Calculated properties

1. the third intermediate in the aqueous cleavage of the Zr-O bond of Zr(OH)3-OZr(OH)3 (a cluster model of ZrO2) by H3PO4, 3 further explicit waters, etchant at 1 mol/L, a path on which the metal first binds the new group; at this point: with the bond whole and a new group other than water on the metal: ωB97M-V/SMD//B3LYP-D4 WBI of the Zr–O bond to the leaving group 0.51, partial charge on the central Zr from IAO population analysis 1.74 e, charge of the departing O atom in the intrinsic atomic orbital basis -0.79 e
2. TiCp2Cl2 adsorbed on α-cristobalite SiO2(101) with 4.9 single silanols per nm², molecularly adsorbed at 0.61 per nm²: r2SCAN+rVV10 d_min(H···Cl) for O-H···Cl hydrogen bonds donated by the surface 2.18 Å, largest Δr(Ti–Cl) upon adsorption 0.039 Å, largest Δr(Ti–C) upon adsorption -0.025 Å
3. aluminum- and cerium-doped Pca2_1 ZrO₂ with the two dopants on 6.25% and 3.12% of the cation sites respectively and 1.56% of the O sites vacant for charge compensation, fully relaxed Zr₂₉Al₂CeO₆₃ supercell, one special quasi-random structure: r2SCAN+rVV10 tr(ε^S)/3 (static, relative) 27.0, static dielectric constant along the long a axis at fixed strain 21.6, ε_22(0), electronic plus ionic, at fixed strain 27.9, static dielectric tensor component ε_33 at fixed strain, with 3 along the polar axis c 31.6
4. (Al, Ta) co-doped rutile TiO₂ with 1 Al and 1 Ta on Ti sites in 8 formula units, energetically most favorable arrangement found, (110) epilayer strained to match MoO₂, Cm space group, axes of the rutile parent cell with a ≤ b, single-domain fixed-cell response at 0 K: DFT (LDA) (remark: the same calculation in r2SCAN+rVV10 missed its lab check; for one orientation of the dopants; the cell is polar, so this may be a frozen ferroelectric's response; undoped rutile TiO2 comes out much too soft) smallest eigenvalue of the static dielectric tensor 39.2, second-largest eigenvalue of the total (electronic + ionic) dielectric tensor 70.3, largest principal component of the total (electronic + ionic) static dielectric tensor 70.5